[DFT (PBE)] tetragonal WGeSi [I4mm], (110)-oriented surface, slab thickness = 6.9 Å (remark: doubtful): near-Fermi-level density of states (DOS, window half-width ≈ 0.2 eV) = 0.617 states/eV per atom
[DFT (PBE)] Sc2GaAlO6 [R3], Sn substituting for Ga, 1 in 4: lattice constant a = 5.207 angstrom, cell length c = 13.93 angstrom, average distance from the dopant site to its 6 nearest neighbors = 2.220 angstrom, ΔV/V (per-atom volumes) = 2.314 %
[DFT (PBE)] rhombohedral CaPbTe2 [R-3m], (11-20)-oriented surface, slab thickness = 9.0 Å (remark: doubtful: it includes the strain energy of another functional's geometry): specific surface energy = 0.37 J/m^2
[DFT (PBE)] ScInAlN3 [P3m1], (11-20) surface, 9.4 Å film: average nearest-neighbor distance ⟨dNN⟩ = 2.020 angstrom, extent of the slab's atomic coordinates along the surface normal = 8.447 angstrom, shortest interatomic distance d_min = 1.867 angstrom
[DFT-LDA] rhombohedral Hg2AsI [R3m], (11-20)-oriented surface, slab thickness = 8.9 Å: specific surface energy = 0.19 J/m^2
[rev-vdW-DF2] trigonal Ge3SSeTe [P3m1]: lattice constant a = 3.999 angstrom, cell length c = 10.22 angstrom, theoretical density = 5.354 g/cm3, average nearest-neighbor distance ⟨dNN⟩ = 2.699 angstrom, mean spacing of neighbouring layers = 10.22 angstrom
[revTPSS] AlInN2 [P4/mmm], (110) surface, 6.6 Å film: conduction band minimum below the vacuum level = 3.30 eV
[DFT (PBE)] CrSi2-type HfSn2 (remark: doubtful: it includes the strain energy of another functional's geometry): ΔHf = -0.21 eV per atom